Computed values

Task: estimate the HSE06 result for EuUO3 (space group Pnma).
Answer: calculated band gap 2.1 eV

Q: What does r2SCAN give for Ni4Zn3In (space group R-3m)?
A: The calculated band gap is 0.0 eV.